Calculations on CdF6H2Mg3 (C2/m, #12) with PBE+D3(BJ) (remark: doubtful) yield a directionally averaged hole effective mass (harmonic mean) of 2.046 m_0.